Calculated properties

Crystal; Symmetry; Method; Computed E_g [eV]
Ba3Pd2Sb4; #12; r²SCAN+rVV10; 0.00
Ca4MgTe5; R-3m; r²SCAN+rVV10; 1.91